Q: What does rSCAN give for Ba6Au3AsP2 in No. 71 (remark: doubtful: it includes the strain energy of another functional's geometry)?
A: The mixing energy relative to Ba2AuP and Ba2AuAs in the Fm-3m structure is -0.108 meV per atom.